Calculated properties

compound & space group & functional & ΔH$_f$ [eV per atom] \\
\hline
FeMoPSb & Pm & DFT (PBE) & -0.15 \\